* CaO6V2 in C2/m, monoclinic: PET-MAD-S 1.6 (machine-learned potential) volume 12.3 Å³/atom
* In3Pd4 in I4/mmm, tetragonal: SOGGA11 volume 18.6 Å³/atom
* ScBiS in P4/nmm: PBEsol volume 22.9 Å³/atom
* CaGaSn in P63/mmc, hexagonal, at 3 GPa: r2SCAN volume 24.1 Å³/atom
* Cd5Hg2Te7 in R3m, rhombohedral, -1.5% biaxial strain in the (0001) plane: PET-MAD-S 1.6 (machine-learned potential) volume 34.7 Å³/atom
* KLaO6SnZr in P-42c, tetragonal: r2SCAN volume 13.6 Å³/atom
* Ge2Te5 in C2/m, monoclinic: vdW-DF-C09 volume 31.2 Å³/atom
* CdPb3SSe3 in P4mm, tetragonal, -0.5% biaxial strain in the (001) plane: PET-OMat-S (machine-learned potential) volume 27.7 Å³/atom